When ordered Mg0.8Zn0.2Se [R3m] is calculated with HLE17, the average electron effective mass is 0.26 mₑ.

We ran mBJ on In6AlGaPtO8 [F-43m] and found that its average electron effective mass is 0.21 mₑ.

When ordered In0.6Al0.3Ga0.1P [Pm] is calculated with r2SCAN, the average electron effective mass is 0.18 mₑ.

When K5RbBr6 [Cm] is calculated with r2SCAN+D4, the average electron effective mass is 0.39 mₑ.

When beryllium selenide [P-3m1] is calculated with rev-vdW-DF2, the average electron effective mass is 0.49 mₑ.

When AuGaSe2 [Pna21] is calculated with r2SCAN, the average electron effective mass is 0.30 mₑ.

When a 2D form of ordered BiSbS1.5Te1.5 [P2/m] (N = 2 layers) is calculated with rVV10 (remark: doubtful: the gap is so narrow that the bands may be inverted), the average electron effective mass is 0.13 mₑ.

When ordered CdSiSb0.5As1.5 [C2] is calculated with HSE12, the average electron effective mass is 0.10 mₑ.

We ran HSE03 on a 2D form of Pb2GeBr6 [P-31m] (N = 2 layers) and found that its average electron effective mass is 0.32 mₑ.

When Sr2Ag2TeSBr2 [Imma] is calculated with PBEsol, the average electron effective mass is 0.21 mₑ.

We ran r2SCAN on CsRb3Pd2H8 [P-4] and found that its average electron effective mass is 0.99 mₑ.

We ran rVV10 on a 2D form of SnTeS4 [C2/m] (N = 2 layers) and found that its average electron effective mass is 0.44 mₑ.

We ran r2SCAN+rVV10 on CsLiPbSe2 [C2/m] and found that its average electron effective mass is 0.44 mₑ.

We ran PBEsol on Cs3BiTe3 [R3m] and found that its average electron effective mass is 0.40 mₑ.

When Be3HgSe4 [P-43m] is calculated with r2SCAN, the average electron effective mass is 0.16 mₑ.

When KCuTe [P-6m2] is calculated with r2SCAN, the average electron effective mass is 0.14 mₑ.